DFT results

3R-WS2 (R3m), electrons by PBEsol on HSE06 bands+SOC (remark: The mobility isn't shown to be converged with the carriers' mesh of wavevectors; Its two meshes differ by a factor of 1.5 or more, so the mobility and what follows from it may be far off; The power factor isn't converged with the carriers' mesh of wavevectors) => drift mobility μ$_{a}$ along a at T = 300 K 1300 cm²/Vs, drift mobility along the c axis at 300 K 1400 cm²/Vs